Calculations on LaSn(410) in Pnma with r2SCAN meta-GGA (remark: on (410), next to La and Sn) yield an E_a(N2* dissociation, r2SCAN) of 0.67 eV.
Calculations on Ti3W3C5N(10-10) in P6_3mc with r2SCAN meta-GGA (remark: on (10−10), next to W) yield an E_a(N2* dissociation, r2SCAN) of 0.92 eV and a DFT-r2SCAN energy of side-by-side N2 dissociation products of -2.13 eV.
With r2SCAN meta-GGA, we obtain for La3Ge2Si(021) in Cmcm (remark: on (021), next to La and Si) an E_a(N2* dissociation, r2SCAN) of 0.41 eV and a DFT-r2SCAN energy of side-by-side N2 dissociation products of -2.97 eV.
With r2SCAN meta-GGA, we obtain for TiRu2OsAl2(113) in P4/mmm (remark: on (113), next to Al, Os and Ti) an E_a(N2* dissociation, r2SCAN) of 1.06 eV, a N2 dissociation barrier starting from the gas-phase molecule at the r2SCAN level of 0.02 eV and an E_TS for N2 dissociation in r2SCAN of 0.02 eV.
With r2SCAN meta-GGA, we obtain for La2Ru2Sn(11-1) in C2/c (remark: on (11−1), next to La and Ru) an E_a(N2* dissociation, r2SCAN) of 1.46 eV and a DFT-r2SCAN energy of side-by-side N2 dissociation products of -2.42 eV.